DFT results

At the r²SCAN level, the vacancy-vacancy pair (Va_O–Va_O) in quartz (silicon dioxide) in P3221 (q = +2) (remark: such values missed their lab check; an unsure alignment) shows an initial-state O 1s binding-energy shift from the perfect crystal (one atom 2.4 Å from the defect's centre) of 1.91 eV, an initial-state O 1s binding-energy shift from the perfect crystal (one atom 2.6 Å from the defect's centre) of 1.87 eV, an initial-state O 1s binding-energy shift from the perfect crystal (one atom 2.7 Å from the defect's centre) of 1.79 eV, an initial-state O 1s binding-energy shift from the perfect crystal (one atom 2.8 Å from the defect's centre) of 2.51 eV, an initial-state O 1s binding-energy shift from the perfect crystal (one atom 3.0 Å from the defect's centre) of 2.56 eV and an initial-state O 1s binding-energy shift from the perfect crystal (one atom 4.3 Å from the defect's centre) of 3.89 eV. According to r²SCAN, the nitrogen-silicon pair (N_O–Si_Hf) in monoclinic hafnium dioxide (O site (4 × Hf, 2.14–2.25 Å), q = -1) (remark: such values missed their lab check) has an initial-state O 1s binding-energy shift from the perfect crystal (one atom 1.9 Å from the defect's centre) of 0.22 eV, an initial-state O 1s binding-energy shift from the perfect crystal (one atom 2.1 Å from the defect's centre) of 0.33 eV, an initial-state O 1s binding-energy shift from the perfect crystal (one atom 2.5 Å from the defect's centre) of 0.28 eV, an initial-state O 1s binding-energy shift from the perfect crystal (one atom 2.6 Å from the defect's centre) of -0.80 eV, an initial-state O 1s binding-energy shift from the perfect crystal (one atom 2.7 Å from the defect's centre) of -0.89 eV and an initial-state O 1s binding-energy shift from the perfect crystal (one atom 3.1 Å from the defect's centre, the lower in value of 2 sorts there) of -0.90 eV. According to r²SCAN, interstitial F in bixbyite In2O3 in Ia-3 (charge -1) (remark: such values missed their lab check) has an initial-state O 1s binding-energy shift from the perfect crystal (mean over 3 atoms 2.4 Å from the defect's centre) of -0.77 eV, an initial-state O 1s binding-energy shift from the perfect crystal (mean over 3 atoms 2.6 Å from the defect's centre) of -0.49 eV and an initial-state O 1s binding-energy shift from the perfect crystal (mean over 3 atoms 3.5 Å from the defect's centre) of -0.31 eV. According to r²SCAN, Al on Hf's site next to Al on Hf's site in HfZrO4 in Pc (polar orthorhombic phase, Hf and Zr in alternate (001) planes, charge -2) (remark: such values missed their lab check) has an initial-state O 1s binding-energy shift from the perfect crystal (one atom 2.8 Å from the defect's centre, the higher in value of 2 sorts there) of -0.36 eV, an initial-state O 1s binding-energy shift from the perfect crystal (one atom 2.9 Å from the defect's centre) of -0.53 eV, an initial-state O 1s binding-energy shift from the perfect crystal (one atom 3.2 Å from the defect's centre) of -0.45 eV, an initial-state O 1s binding-energy shift from the perfect crystal (one atom 3.5 Å from the defect's centre) of -0.24 eV, an initial-state O 1s binding-energy shift from the perfect crystal (one atom 3.7 Å from the defect's centre, the lower in value of 2 sorts there) of -0.94 eV and an initial-state O 1s binding-energy shift from the perfect crystal (mean over 2 atoms 3.7 Å from the defect's centre, the higher in value of 2 sorts there) of -0.47 eV. According to r²SCAN, a phosphorus dopant on an oxygen site in alpha-aluminium oxide (q = +1) (remark: such values missed their lab check) has an initial-state O 1s binding-energy shift from the perfect crystal (one atom 2.9 Å from the defect's centre, the 4th highest in value of 4 sorts there) of 0.11 eV, an initial-state O 1s binding-energy shift from the perfect crystal (one atom 2.9 Å from the defect's centre, the 3rd highest in value of 4 sorts there) of 0.30 eV, an initial-state O 1s binding-energy shift from the perfect crystal (one atom 2.9 Å from the defect's centre, the 2nd highest in value of 4 sorts there) of 0.36 eV, an initial-state O 1s binding-energy shift from the perfect crystal (one atom 2.9 Å from the defect's centre, the highest in value of 4 sorts there) of 0.48 eV, an initial-state O 1s binding-energy shift from the perfect crystal (one atom 3.0 Å from the defect's centre) of 0.48 eV and an initial-state O 1s binding-energy shift from the perfect crystal (one atom 3.9 Å from the defect's centre) of 0.60 eV. At the r²SCAN level, the nitrogen-vacancy pair (N_O–Va_O) in IGZO in P2/m (Ga/Zn row ordering, q = +1, O site with 2 × Ga at 1.88–2.15 Å and 2 × Zn at 1.97 Å) (remark: such values missed their lab check) shows an initial-state O 1s binding-energy shift from the perfect crystal (one atom 4.3 Å from the defect's centre) of 0.26 eV. At the r²SCAN level, the magnesium-vacancy pair (Mg_Ga–Va_O) in beta-gallia (-1 charge state, on the oxygen site coordinated by 3 Ga at 1.84 to 1.94 Å and the gallium site coordinated by 6 O at 1.94 to 2.07 Å) (remark: such values missed their lab check) shows an initial-state O 1s binding-energy shift from the perfect crystal (mean over 2 atoms 2.2 Å from the defect's centre) of -0.87 eV, an initial-state O 1s binding-energy shift from the perfect crystal (mean over 2 atoms 2.3 Å from the defect's centre) of -0.65 eV, an initial-state O 1s binding-energy shift from the perfect crystal (one atom 2.9 Å from the defect's centre) of -0.18 eV, an initial-state O 1s binding-energy shift from the perfect crystal (one atom 3.0 Å from the defect's centre) of -0.75 eV, an initial-state O 1s binding-energy shift from the perfect crystal (mean over 2 atoms 3.1 Å from the defect's centre, the lower in value of 2 sorts there) of -0.42 eV and an initial-state O 1s binding-energy shift from the perfect crystal (one atom 3.1 Å from the defect's centre, the higher in value of 2 sorts there) of -0.31 eV.